DFT results

Calculations on nitrogen at the oxygen position next to silicon at the aluminum position in theta-aluminum(III) oxide (lowest-energy structure taken separately for each charge) with HSE06 (remark: not checked against measurements) yield a V_rel (q = +1, EF = VBM) of 0.4 Å^3 and a relaxation volume in charge state +1 with the Fermi level at the conduction band minimum of 7.7 Å^3. Calculations on an oxygen interstitial in vanadium(IV) carbide [Fm-3m] (energetically most favorable site, O dislodges C and takes its place, 6 V and 1 C around O, host C moved off regular sites) with r2SCAN (remark: run without spin, though r2SCAN would give the crystal moments; rough, from a coarse k-mesh) yield a trace of the relaxation volume tensor of 8.9 Å^3.